Computed values

We ran RPBE on Ru self-diffusion along the Σ7 (0001) twist grain boundary in hcp Ru (remark: the same calculation in r2SCAN missed its lab check) and found that its Ru monovacancy formation energy is 1.77 eV and its formation energy E_f of the Ru self-interstitial defect is 4.40 eV.